Calculated properties

Compound; Case; Method; Remark; Gibbs energy of the fourth intermediate relative to the separated reactants (adduct, 25 °C) [kJ/mol]; Gibbs energy of the fourth transition state relative to the separated reactants (Si-O breaks, 25 °C) [kJ/mol]
aqueous Si–O scission in a Si(OSiH₃)₂F-OSiH₃ cluster used to model SiO₂ (H2O as the attacking species, F⁻ as the assisting anion); 3 further explicit waters, etchant at 1 mol/L, associative path; ωB97M-V/SMD//B3LYP-D4; this method missed its lab check; 39.6; 46.3